Simulation summary

[r²SCAN+rVV10//rev-vdW-DF2] SiH4 adsorbate on a tetragonal WSi2(112) slab with Si termination and a pre-existing O adlayer of 14.5 atoms nm⁻², 1.24 nm² surface supercell (remark: the same calculation in rev-vdW-DF2 missed its lab check on clean surfaces; the surface itself rearranges; the layer has a lower arrangement that the search missed; may include a further rebuilding of the surface): adsorption energy, with more negative values meaning stronger binding = -0.38 eV
[r2SCAN meta-GGA] hexagonal tantalum(III) nitride (TaN) in P-6m2, WC-type phase, under pure shear stress on (11-20) along [0001] (remark: past the first instability in r2SCAN): relative volume change at 17.5% shear strain = 2.7 %, relative volume change at 21% shear strain = 3.7 %, relative volume change at 24.5% shear strain = 4.9 %, relative volume change at 28% shear strain = 6.2 %
[ωB97X-D3(BJ)] gaseous VPhCl3⁻, triplet, anion of: trichloro(phenyl)vanadium: distance between the central V atom and a coordinating C atom = 2.050 Å, distance between the central V atom and a coordinating Cl atom = 2.250 Å, narrowest C–V–Cl angle = 106 degrees, largest C–V–Cl bond angle = 107 degrees, min ∠Cl-V-Cl = 112 degrees, largest chlorine–vanadium–chlorine bond angle = 113 degrees
[PBEsol on HSE06 geometries] monoclinic zirconium(IV) oxide in P2_1/c, zirconium-site chromium (Cr_Zr), charge -2, spin 2, about C1 symmetry, nucleus: O with 3 Zr at 2.06 to 2.18 Å, 2.8 Å from the atom with the most spin: ¹⁷O Fermi contact term = -4.20 MHz, anisotropic ¹⁷O hyperfine coupling constant b (A∥ = a + 2b) = -0.85 MHz, ¹⁷O quadrupole coupling constant = 0.61 MHz, N↑ − N↓ in the atom's Voronoi cell = 0.028 electrons
[TASK on r²SCAN+rVV10 geometries] 2H-MoS2:Zr (P63/mmc, 12.5% Mo-site substitution, [Zr] = 2.3×10²¹ cm⁻³), layered crystal in bulk form, neutral dopant superlattice, r2SCAN+rVV10 cell parameters of the undoped host, SOC excluded (remark: the same calculation in HSE06 missed its lab check): optical hole mass with E_F shifted rigidly in the undoped host bands to give the same hole count = 1.06 m_e, bare plasma frequency ω_p of the pristine host under rigid-band p-type doping to the same carrier density = 2.45 eV
[r²SCAN+rVV10] Sb2Te3 in R-3m, tetradymite structure, in shear on (0001) along [2-1-10], other stresses relaxed: bond distance r_Sb–Te (bond with the largest elongation, shear strain 5.2%) = 3.174 Å, bond distance r_Sb–Te (bond with the largest elongation, shear strain 5.7%) = 3.174 Å, bond distance r_Sb–Te (bond with the largest elongation, shear strain 6.1%) = 3.172 Å, bond distance r_Sb–Te (bond with the largest elongation, shear strain 7%) = 3.169 Å
[optB88-vdW//rev-vdW-DF2] reaction Al(CH3CH(CH2)CH3)3* → Al(CH3CH(CH2)CH3)2* + CH3CH(CH2)CH3* on Al/Cu-terminated θ-CuAl2(101) (remark: the same calculation in rev-vdW-DF2 missed its lab check): transition-state energy relative to the adsorbed reactant = 0.09 eV, E_TS relative to the gas-phase reactant = -1.22 eV
[a mean-field microkinetic model on RPBE//rev-vdW-DF2 (worse than guessing on published processes)] thermal ALD of Cu on Cu(111) from [Cu(iPr-amd)]2, then O2, then NH3, doses: 10 Pa for 2 s then 100 Pa for 10 s then 100 Pa for 10 s, with 5 s purges, iPr-amd: N,N'-diisopropylacetamidinate (remark: this model missed its lab check; the precursor already loosens a ligand as it lands; the model has no sink for the precursor's carbon, so any that stays limits growth; saturation is unsure, as dense layers rebuild the surface; no growth of Cu, with solid Cu3N (which is unstable to its elements at 300 °C, and so stands for an impure film) favoured; that may be false, as this functional puts deposition too far uphill): net Cu loading per cycle at T = 200 °C = 0.00 atoms/nm²
[RPBE//r²SCAN+rVV10] chlorine-passivated Si0.5Ge0.5(100)-2×1 surface with a single Cl bonded to every dimer atom, etch step (*Ge)(*Si)GeCl2 + HCl(g) → (*Ge)GeCl3 + *SiH (HCl breaking the Ge-Si back bond; once the site has reacted with 1 HCl), at the Ge whose 2.41 Å bond ruptures, initially bound to Cl at 2.17 and 2.18 Å, Si at 2.41 Å and Ge at 2.45 Å, lateral cell area 1.22 nm² (remark: r2SCAN+rVV10 missed its lab check on barriers; a lower path may exist; includes the strain of a crowded layer; one random arrangement of the alloy): forward barrier from the adsorbed state = 2.09 eV, TS energy relative to isolated reactants = 2.16 eV, reverse barrier = 1.89 eV, largest energy rise from any state to a later one on the reaction profile (overall barrier) = 2.16 eV
[DD-r²SCAN] tetragonal strontium titanium trioxide in I4/mcm, titanium-site technetium (Tc_Ti), total magnetic moment 2 μB for q = +1 and 3 μB for q = 0 (remark: depends on the cell's size; may include a distortion of the host itself; such values missed their lab check): FWHM at 0 K of the luminescence from electron capture by a centre of charge +1 = 0.56 eV
[r²SCAN with HSE06 band edges + a hydrogenic model with r²SCAN's band mass] tetragonal BaTiO3 in P4mm, interstitial K (remark: the perfect host is probably unstable at 0 K; a lower state may be missing; the host's gap is unsure): ε(1+/0) − E_v = 3.31 eV, E_c − ε(1+/0) = 0.00 eV
[HSE06 on r²SCAN geometries] amorphous gallium-zinc oxide (2:1 Ga:Zn), Zn atom (bonded to 4 O; 3.41 Å from the defect) at an O vacancy holding one H (charge -1; as H on metal; the missing O was bonded to 2 Ga and 2 Zn; nearest metals Ga at 1.6 Å, Ga at 2.1 Å, Zn at 2.4 Å, Zn at 3.3 Å and Zn at 3.4 Å) (remark: such values missed their lab check; a learned potential made the glass; metals trap two of the electrons; includes a lasting rearrangement of the glass): QCC C_Q for Zn-67 = 18.9 MHz
[HSE06 hybrid DFT] θ-aluminum(III) oxide in C2/m, vacancy–hydrogen defect pair (V_Al–H_i), charge -1, spin 1/2, on the Al site with 4 O at a mean 1.77 Å, about Cs symmetry, nucleus: Al with 4 O at 1.75 to 1.80 Å, 3.13 Å from the atom with the most spin, mean of 2 alike (remark: the isotropic part lacks core polarization): ²⁷Al isotropic hyperfine coupling constant = -1.10 MHz, b(²⁷Al) = (A_∥ − A_iso)/2 = 0.58 MHz
[DD-PBE0 on HSE06 geometries] β-Ga2O3 in C2/m, Ti on Ga's site, charge 0, spin 1/2, on the Ga site with 6 O at a mean 2.00 Å, about Cs symmetry, nucleus: Ti with 6 O at 1.96 to 2.14 Å, part of the defect and with the most spin: N↑ − N↓ in the atom's Voronoi cell = 0.902 electrons
[LAK on r²SCAN geometries] amorphous gallium-zinc oxide (1:2 Ga:Zn), Zn atom (neighbours O at 1.79, 1.84 and 1.98 Å; nearest metal Zn at 2.79 Å; 2.36 Å from the defect) at an O vacancy (charge +2; the missing O was bonded to 4 Zn; nearest metals Zn at 2.4 Å, Zn at 2.5 Å, Zn at 2.7 Å, Zn at 2.8 Å and Zn at 3.2 Å) (remark: such values missed their lab check; a learned potential made the glass): QCC C_Q for Zn-67 = 55.5 MHz, asymmetry parameter η of the electric field gradient tensor = 0.74
[r²SCAN+rVV10] amorphous SiO2 with 4.1 OH per nm², band of the bend of OH bonded to Si (mixed with the Si-O stretch of OH bonded to Si; the lower in wavenumber of 2 such; one mode per cell) at the reacting site after the step O-H* + SiMe3(NMe2) → O-SiMe2(NMe2)* + CH4, 1.5 nm² cell (remark: not checked against measurements; one small patch, and a learned potential made the glass; noisy force constants; the product may have lower forms): I_IR per cell (E ⊥ surface) = 9.8 km/mol
[r²SCAN+rVV10//rev-vdW-DF2] reaction CH2OH* → CH2* + OH* on Al-terminated D0₂₃-ZrAl3(110) (remark: the same calculation in rev-vdW-DF2 missed its lab check): transition-state energy relative to the adsorbed reactant = 0.86 eV
[HSE06 on r²SCAN geometries] cubic carborundum (SiC) in F-43m, Ni_Si at the Si core of the 90° Shockley partial dislocation, Burgers vector 1/6⟨112⟩, line along ⟨110⟩, glide plane (111), core structure: glide set, with the double-period reconstruction, one defect per 12.3 Å of line (remark: not checked against measurements): 0/-1 charge-state transition energy in the bulk crystal, away from the dislocation, referenced to the bulk valence band edge = 0.92 eV
[GGA-PBEsol] Ti/Pt(100), single adatom at a close-packed step (remark: the same calculation in r2SCAN+rVV10 missed its lab check on metal adatoms; the adatom is metastable, as it's lower once it enters or rearranges the surface): E_ad at the lower side of the step edge (isolated-atom reference, negative = stable) = -8.627 eV
[rev-vdW-DF2] ZrS2-supported SnSSe layer (Se-Sn-S bottom to top) under the AbC AbC → AbC BcA sliding transition, atomic planes listed from the bottom, A/B/C for anions, layers strained to share one in-plane unit cell (remark: not checked against measurements): lattice parameter = 3.706 Å, change in the potential step ΔV = V(vacuum above) − V(vacuum below) = -65.3 mV, switchable 2D sheet polarization (half the size of the change in dipole per area normal to the plane) = 0.289 pC/m
[r2SCAN meta-GGA] cubic diamond (carbon), vacancy–hydrogen defect pair (V_C–H_i), Cs-symmetric defect, net charge -2 (remark: may depend on the cell's size and k-points): hydrogen–carbon bond distance in the defect center = 1.096 Å, net integrated spin magnetization = 1 μ_B
[rev-vdW-DF2] reaction (CH3)2NNH2* → N(CH3)2* + NH2* on Ru(0001) precovered with 1.3 hfac per nm², 1.59 nm² cell, hfac: hexafluoroacetylacetonate (remark: this method missed its lab check on clean surfaces' barriers; the clean surface's cell may differ in width): difference in gas-referenced transition-state energy between the covered and clean surfaces (covered − clean) = -0.44 eV
[r²SCAN+rVV10] CO2 adsorbed on the hydroxylated (0001) surface of wurtzite ZnO with 5.6 bridging OH per nm², coverage 0.92 × 10¹⁴ cm⁻², molecular state (remark: the slab has an unscreened polarization field; a bond of the surface opens): sum of the net atomic Bader charges over the adsorbate = -0.26 e, adsorption-induced vacuum level shift = 1.41 eV
[rev-vdW-DF2] cleavage of the ring–SiCl2 bond in cyclo[C(CH2CH3)(SiCl2)CHCHCHCH]*, giving (EtCp)* and SiCl2*, on the (010) face of NiSi terminated by Ni/Si (axes b < a < c): C–Si distance in the transition state, breaking bond = 2.56 Å, absolute value of the transition-state imaginary frequency, frozen slab = 218 1/cm, net Bader charge of the adsorbate at the transition state = -1.48 e, ΔZPE‡ (forward) = -0.06 eV
[r²SCAN+rVV10] polar Pca2_1 Hf0.5Zr0.5O2(001) slab between the Ta faces of two TaN(111) electrodes shorted together, 8 cation planes thick, ordered alloy, rock-salt TaN strained to fit the film, abrupt single-domain model, polarization counted from cubic fluorite, with 1 O added for each outermost cation at its top interface, polarized away from the top interface, at the interface that the polarization points toward (remark: not checked against measurements): vertical distance between the outermost film cations and the electrode's surface plane = 2.54 Å, buckling of the first electrode layer = 0.53 Å, net Bader charge on the half of the electrode adjacent to the interface = 1.60 e/nm², average Bader charge of the film's outermost O atoms = -1.33 e, maximum height of the film's O atoms above its outermost cation plane = 1.36 Å
[transition-state theory on r²SCAN+rVV10] bare Ag(111), reaction W(CO)6 → W(CO)5* + CO* (dissociative adsorption), 1.15 nm² cell (remark: this method missed its lab check on barriers): log10 of the reaction rate per free site in s⁻¹ from the gas at 1 Torr and 100 °C = -5.3, log10 of the reaction rate per free site in s⁻¹ from the gas at 1 Torr and 200 °C = -4.1, log10 of the reaction rate per free site in s⁻¹ from the gas at 1 Torr and 300 °C = -3.3, log10 of the reaction rate per free site in s⁻¹ from the gas at 1 Torr and 400 °C = -2.7, log10(k/s⁻¹) from the adsorbed state at 100 °C = 1.0, log10(k/s⁻¹) from the adsorbed state at 200 °C = 3.4
[HSE06 hybrid DFT] interstitial H near the interface of SiO2 on relaxed Si0.75Ge0.25(001), 8.6 Å deep in Si0.75Ge0.25 from interface 1, bonded to 2 Si in the +1 charge state and to 1 Si in the -1 state (remark: one site in one model; a metastable level; this method missed its lab check): vertical trap level above E_V of Si0.75Ge0.25, charge state +1 → 0 = 0.83 eV, Franck-Condon shift in the final state of the +1 → 0 charge transition = 0.07 eV, vertical trap level above E_V of Si0.75Ge0.25, charge state 0 → +1 = 0.68 eV, Franck-Condon shift in the final state of the 0 → +1 charge transition = 0.08 eV, mass-weighted displacement ΔQ between charge states +1 and 0 = 1.1 amu^½ Å
[binary-encounter-Bethe (BEB) theory on Hartree-Fock orbitals with an ωB97M-V threshold] gaseous YCl2(NHtBu), name: (tert-butylamido)dichloroyttrium (remark: not checked against measurements): total electron ionization (EI) cross-section maximum = 22.8 Å², E(σ_max) for electron-impact ionization = 74 eV
[r2SCAN meta-GGA] InN (P63mc) with C on 6.25% of the In sites (2.0×10²¹ cm⁻³), periodic array of neutral dopants, at the undoped r2SCAN lattice, site symmetry m, no spin-orbit coupling (remark: not checked against measurements; the host is distorted throughout the cell): electron Fermi energy (E_F − E_c) from the unperturbed host band structure at the same carrier concentration = 2.065 eV, N(E_F) of the undoped host with rigid bands filled to the same electron concentration = 3e+21 per eV per cm³
[RPBE on rescaled r²SCAN geometries] cubic iridium (Ir) in Fm-3m, cleavage along the (110) plane, for a stepped cleave in a cell measuring 2.72 by 7.69 Å (remark: not checked against measurements; may be of another magnetic state): relaxed cleavage energy (sum over both faces, most stable structure found in r2SCAN) = 5.16 J/m2
[PBE0-D3(BJ)/SMD//B3LYP-D4] the aqueous cleavage of the Si-C bond of SiF3-CH2Si(OH)3 (a cluster model of SiC or SiCO) by HF2⁻, 3 further explicit waters, etchant at 1 mol/L, associative path (remark: this method missed its lab check): Gibbs free energy barrier at 25 °C (largest rise from the reactants or any preceding minimum) = 107.6 kJ mol⁻¹, decadic logarithm of the Eyring–Polanyi rate per bond in s⁻¹ at 25 °C with etchant at 1 mol dm⁻³ = -6.1
[PBEsol ΔSCF on r²SCAN+rVV10 geometries] fluorinated monoclinic HfO2(-111), with 18.3 F per nm², C atom (bonded to 3 H and Al; one of 2 alike) of intact adsorbed AlMe2Cl, coverage 0.76 per nm² (remark: its lab check passed, but had no case like this; the surface is metastable, as it has a lower form; a bond of the surface opens): C 1s BE (vs. E_vac of the adsorbate-free surface, one-point calibration to experiment) = 288.92 eV